Simulation summary

According to HSE06, Ti4TaW13 (#8) (middle dopant–dopant configuration) has a density of states within about 0.4 eV of the Fermi energy of 0.626 states/eV per atom.
According to MACE-MPA-0 (machine-learned potential), the (11-20) surface of BaMgPdAl (R3m) (6.7 Å film) has a surface energy per unit area of 0.67 J m⁻².
At the rev-vdW-DF2 level, a neutral W-on-Mo antisite (next to 2 Ta and 6 W) in TaW5Mo6 (Immm) (24-atom cell) shows a density of states within about 0.4 eV of the Fermi energy of 0.486 states/eV per atom.
According to r2SCAN, the (110) surface of silver astatide (AgAt) (#216) (7.0 Å thick layer) has a conduction band minimum below the vacuum level of 3.73 eV.
At the HSE06+D3 level, a sheet of InAlCl6 (#5) (1L) shows a cleaving energy of 0.13 J m⁻².
According to PBEsol, the Rh2AgSn2 (100) surface (#127) (11.3 Å thick layer) has a work function φ of 4.54 eV.
According to TASK, the (11-20) surface of CaAlSiH (P3m1) (4.1 Å film) has a conduction band minimum below the vacuum level of 2.99 eV.
At the HSE06 level, MgHg5SeTe5 (Cm) shows a theoretical largest eigenvalue gap in the neighborhood of the Fermi level of 0.257 eV and a theoretical energy gap between occupied and unoccupied states of 0.257 eV.
At the HSEsol level, the LaTaGe (100) surface (#129) (10.1 Å thick layer) shows a work function φ of 3.31 eV.
According to SevenNet-0 (machine-learned potential), Rb substituting for Ba in Ba2SrGa (P4/mmm) (1 in 16) has an energy of substitution of 0.88 eV.
According to LDA, a neutral N-on-Ag antisite in AgCN4H4 (P-1) (40-atom cell) (remark: doubtful: differences from other cells or methods may come from unequal k-meshes, smearings or other settings) has a maximum atom-resolved spin moment of 0.848 μ_B.
At the HSE06 level, a substitutional Hg impurity at the Cu site (HgCu) in chalcopyrite copper indium selenide (on 1 of 8 sublattice sites) (remark: doubtful: it includes the strain energy of another functional's geometry) shows an energy of substitution of 1.48 eV.
At the r2SCAN-L level, a substitutional Te impurity at the Se site (TeSe) (3-fold site) in Co4InSe8 (#119) (on 1 of 16 sublattice sites) shows an energy of substitution of 0.20 eV.
According to PBEsol, the Ti2RhSi2 (100) surface (#127) (9.1 Å thick layer) has a work function φ of 4.21 eV.
According to HSE06, a substitutional Ag impurity at the Cu site (AgCu) (site 1 of 2) in FrRbCu2Te2 (#8) (on 1 of 12 sublattice sites) has an a-axis length of 14.56 Å, a lattice constant b of 4.471 Å, a lattice constant c of 6.807 Å, an average nearest-neighbor distance at the 5-coordinate dopant site of 2.736 Å and a volume change per atom of 0.959 %.
At the PET-OMat-S (machine-learned potential) level, RhCoPt2 (#166) shows a cell volume per atom of 14.2 Å3/atom.
According to HSE12s, a substitutional Sb impurity at the Se site (SbSe) (site 2 of 4) in HfSeTe (#6) (on 1 of 8 sublattice sites) has a density of states within about 0.4 eV of the Fermi energy of 0.158 states/eV per atom.
According to PBEsol, a neutral As vacancy (4-fold site) in Ca2AgCu4As3 (P-4m2) (30-atom cell) has a density of states within about 0.4 eV of the Fermi energy of 0.326 states/eV per atom.
According to DD-RSH-CAM, TlLaCu2Cl6 (#148) has a theoretical band-gap energy of 6.05 eV.
At the HSE06 level, Pd4Au2Cu5 (#12) shows a density of states within about 0.4 eV of the Fermi energy of 0.238 states/eV per atom.
According to HSE06, a substitutional Co impurity at the Al site (CoAl) (11-fold site) in Fe5Al8 (#217) (on 1 of 16 sublattice sites) (remark: doubtful: it includes the strain energy of another functional's geometry) has an energy of substitution of -0.72 eV.
According to PBEsol, a substitutional Ge impurity at the Mn site (GeMn) (4-fold site) in CuMn5S8 (#119) (on 1 of 10 sublattice sites) has an energy of substitution of 1.06 eV.
At the PBEsol level, YSc3Al4 (Im-3m) shows a cell volume per atom of 19.8 Å3/atom.
At the PBEsol level, Ta6V7 (#166) (remark: without LO-TO splitting) shows a highest Γ-point phonon frequency of 353 cm⁻¹.
According to r2SCAN+SOC, a substitutional Hg impurity at the Al site (HgAl) in Au7Al3 (#186) (on 1 of 12 sublattice sites) has a density of states within about 0.4 eV of the Fermi energy of 0.271 states/eV per atom.
According to r2SCAN+SOC, a neutral Sc-site vacancy (VSc) (site 1 of 2) in Sc4InBiN2 (#187) (32-atom supercell, elemental reference states) (remark: doubtful: it includes the strain energy of another functional's geometry) has an E_form of 2.18 eV.
According to r2SCAN, a neutral H interstitial in W3MoC2 (P2/m) (36-atom cell) has a density of states within about 0.4 eV of the Fermi energy of 0.485 states/eV per atom.
At the HSE06 level, cobalt(II) tellurite (CoTeO3) (#62) (remark: not the ground state) shows a theoretical band-gap energy of 3.67 eV.
According to r2SCAN+rVV10, neutral H at an interstitial site (H_i) in Nb2Cr (#139) (27-atom host supercell) has a density of states within about 0.4 eV of the Fermi energy of 0.971 states/eV per atom.
According to HSE06, a neutral Si vacancy in β-KSiH3 (Pnma) (40-atom cell) has a theoretical largest eigenvalue gap in the neighborhood of the Fermi level of 2.383 eV and a theoretical energy gap between occupied and unoccupied states of 2.383 eV.
At the BLYP level, a neutral Rh antisite on the Zr site (RhZr) in Zr4RhGa (#97) (24-atom supercell, elemental reference states) (remark: doubtful: it includes the strain energy of another functional's geometry) shows an E_form of -0.61 eV.
According to r2SCAN, a neutral Bi-site vacancy (VBi) in Ag2In3Bi (#42) (36-atom host supercell) has an average outward displacement of the defect's nearest neighbors of -0.121 Å and a displacement d_max of the most displaced host atom of 0.301 Å.